When Y4NiTe2Se (P2/m) is calculated with r2SCAN+rVV10, the stiffness coefficient c11 is 113 GPa, the stiffness coefficient c12 is 37.3 GPa, the stiffness coefficient c13 is 43.9 GPa, the stiffness coefficient c22 is 119 GPa, the stiffness coefficient c23 is 49.0 GPa and the stiffness coefficient c33 is 109 GPa.